First-principles data

Ta₈Pd (space group I4/mmm, #139) was studied in EAM (force field), where its bulk modulus equals 183 GPa.
Within rSCAN, GaAlS₂Se (space group Cm, #8) (remark: doubtful: it includes the strain energy of another functional's geometry) is found to have a formation energy of -0.98 eV/atom.
ordered TiTa₀.₅Nb₁.₅ (space group P3m1, #156) was studied in PBEsol, where its lowest optical phonon at the zone centre (negative if imaginary) equals 51.98 cm⁻¹, its resistivity from phonons at 300 K (in the basal plane) equals 71.96 μΩ cm, its resistivity from phonons at 300 K (along c) equals 42.31 μΩ cm, its electron-phonon coupling constant λ equals 1.346 and its electrons' mean free path at 300 K equals 1.604 nm.
Within PET-OMAD-S (machine-learned potential), SrPtPdGa₂ (space group I4̄m2, #119) (remark: doubtful: it relaxed to a cell whose proportions differ from the given one's by over 8%) is found to have a formation energy of -0.75 eV/atom.